First-principles data

Cu2Nd14P6S7 (Pmmm) by r2SCAN → E_form -1.88 eV/atom
BaSe3Zr (P63) by r2SCAN → bulk modulus 21 GPa